MnHfF6 (space group R-3), Lu substituting for Hf, 1 in 4 by HSE -> computed maximum gap around the Fermi energy 4.770 eV, computed HOMO-LUMO gap 0.000 eV, total spin moment ms of the cell 19 μB, largest atomic spin magnetic moment 4.666 μB
Ba1 Bi1 O6 Rh1 (space group P312), neutral O self-interstitial, 27 atoms per supercell by HSE (remark: doubtful) -> computed maximum gap around the Fermi energy 1.197 eV